Simulation summary

At the RPBE level, the (001) tetragonal GdNi9In2 surface [P4/mbm, #127] shows a ΔE_H (RPBE) of -0.339 eV, a *CO adsorption energy ΔE from RPBE of -1.40 eV and a DFT-RPBE adsorption energy of atomic hydrogen minus that of CO of 1.06 eV.